First-principles data

Within PBEsol, a (100) slab of Cr2ScYO8 (#119) (10.4 Å thin film) is found to have a surface energy γ of 0.49 J m⁻². CoTeBr (Pmmn) was studied in r2SCAN+rVV10 (remark: doubtful), where its density of states N(E) averaged over approximately E_F ± 0.2 eV equals 0.299 states/eV per atom and its spin polarization near the Fermi level equals 6.58 %.